Crystal & System & Functional & Fe partial atomic charge (IAO) [e] & IAO charge on the malonate ligand [e] & IAO charge per coordinated H2O (avg.) [e] & max q$_{IAO}$(H) [e] & Fe atomic spin density \\
\hline
[Fe(C$_{3}$H$_{3}$O$_{4}$)(H$_{2}$O)$_{5}$]⁺ in aqueous solution & octahedral, quintet, ligand bound by 1 carboxyl O, protonated at carboxyl O; ligand, in any protonation state: malonate & ωB97M-V/SMD//B3LYP-D4 with no outer waters & 1.43 & -0.71 & 0.06 & 0.434 & 3.79 \\